Computed values

r2SCAN meta-GGA gives CaSiN2 (space group Pna21) an electron density of states mass of 6.0 m_e, an effective density of conduction states at 300 K of 3.7e+20 per cm³, a distance to the next conduction band of 0.00 eV, a hole mass of 1.7 m_e, a hole density of states mass of 1.8 m_e and an effective density of valence states at 300 K of 6e+19 per cm³.

r2SCAN meta-GGA predicts that In4Sn3O12 (space group P1) has an electron density of states mass of 0.20 m_e, an effective density of conduction states at 300 K of 2.2e+18 per cm³, a distance to the next conduction band of 2.11 eV, a hole mass of 20 m_e, a hole density of states mass of 15 m_e and an effective density of valence states at 300 K of 1.5e+21 per cm³.